Computed values

We ran r2SCAN on a neutral In_As center (site 3 of 5) in Ga4In4P3As5 in P3m1, trigonal (48-atom cell, from the pure elements) and found that its E_form is 2.38 eV.

We ran PBEsol on a neutral Sr vacancy in SrB2MnO6 in R-3 (40-atom cell, from the pure elements) and found that its E_form is 9.71 eV.

When a neutral O interstitial in Nb4Pt5Ge5 in P1 (28-atom cell, from the pure elements) is calculated with HSE06 (remark: doubtful: it includes the strain energy of another functional's geometry), the E_form is -0.76 eV.

We ran r2SCAN on a neutral V_Pd center in CoPdZn6 intermetallic in P4/mmm, tetragonal (32-atom cell, from the pure elements) and found that its E_form is 1.63 eV.

When a neutral V_O center (3-fold site) in ScBaP2O8 in P-3m1, trigonal (36-atom cell, from the pure elements) is calculated with PBEsol, the E_form is 0.76 eV.

We ran optPBE-vdW on a neutral Zr_Ge center in ZrGe2Si3N8 in Imm2, orthorhombic (28-atom cell, from the pure elements) (remark: doubtful: it includes the strain energy of another functional's geometry) and found that its E_form is -2.11 eV.

We ran r2SCAN on a neutral Cu_Al center in Al2CuCoIr2Ti2 in P-4m2, tetragonal (32-atom cell, from the pure elements) and found that its E_form is 1.76 eV.

We ran PBEsol on a neutral V_Ni center in TaNbNi intermetallic in Fmmm, orthorhombic (36-atom cell, from the pure elements) and found that its E_form is 2.63 eV.

When a neutral Kr_i center in KInH (potassium indium hydride) in R-3m, rhombohedral (24-atom cell, from the pure elements) is calculated with r2SCAN, the E_form is 0.35 eV.

We ran optB86b-vdW on a neutral V_O center (site 2 of 2) in Mg2YBiO6 (magnesium yttrium bismuth oxide) in R3, rhombohedral (40-atom cell, from the pure elements) (remark: doubtful: it includes the strain energy of another functional's geometry) and found that its E_form is 3.26 eV.

When a neutral Si vacancy (site 2 of 4) in Ge5Si4C in Imm2 (50-atom cell, from the pure elements) is calculated with HSE06 (remark: doubtful: it includes the strain energy of another functional's geometry), the E_form is 2.87 eV.

We ran r2SCAN on a neutral C vacancy (next to 4 Mo and 2 W) in WMo3C4 in Pmn21 (32-atom cell, from the pure elements) and found that its E_form is 2.61 eV.

When a neutral V_Sb center in MnAg2SbSe4 in Pmn2_1, orthorhombic (32-atom cell, from the pure elements) is calculated with r²SCAN+rVV10 (remark: doubtful: it includes the strain energy of another functional's geometry), the E_form is 2.40 eV.

When a neutral Zn-on-Cd antisite in MgCdZn4S6 in R3m (48-atom cell, from the pure elements) is calculated with PBEsol, the E_form is -0.51 eV.

We ran HSE06 on a neutral H_i center in Rb2KNbO4 (rubidium potassium niobium oxide) in I-42m, tetragonal (32-atom cell, from the pure elements) (remark: doubtful: it includes the strain energy of another functional's geometry) and found that its E_form is 1.63 eV.

When a neutral V_Pt center in Ti2Pt3Pd3 intermetallic in P6_3/mmc, hexagonal (48-atom cell, from the pure elements) is calculated with SevenNet-0 (machine-learned potential), the E_form is 1.67 eV.